Computed values

* MgZnO2(Pmc21):Mo_Mg 12.5%, 2.6×10²¹ cm⁻³, ordered alloy, periodic array of neutral dopants, at the undoped r2SCAN lattice, site symmetry 1, no spin-orbit coupling: LAK on r²SCAN geometries (remark: not checked against measurements; the host is distorted throughout the cell; another form is close in energy, and other methods may prefer it; the conduction band edge is ill-defined) shift on doping of the fourth-lowest level into which the conduction band edge splits (majority spin) 0.732 eV, spectral weight of the fourth-lowest level into which the conduction band edge splits (majority spin) 37 %, shift on doping of the fifth-lowest level into which the conduction band edge splits (majority spin) 1.291 eV, spectral weight of the fifth-lowest level into which the conduction band edge splits (majority spin) 7 %
* 4H-SiC (P63mc) doped with 7.6×10²⁰ cm⁻³ V (1.56% of the Si sublattice), periodic supercell, dopant charge state q = 0, k site next to 4 C, undoped r2SCAN cell parameters, site point group Cs, SOC not included: LAK on r²SCAN geometries (remark: not checked against measurements; another form is close in energy, and other methods may prefer it) shift on doping of the fourth-lowest level into which the conduction band edge splits (minority spin) 0.088 eV, spectral weight of the fourth-lowest level into which the conduction band edge splits (minority spin) 13 %